Calculated properties

[r2SCAN+rVV10] (10-14) NiCl2 surface, top Ni atom (originally bonded to 5 Cl) carrying 2 Br (the surface has 2 Cl fewer), 1.44 nm² cell: Bader charge of the Ni atom = 1.04 e, total Bader charge of the ligands = -0.96 e, outward displacement of the Ni atom = 0.04 Å, length of the Ni atom's shortest bond to the surface = 2.32 Å, number of the Ni atom's remaining bonds to the surface = 3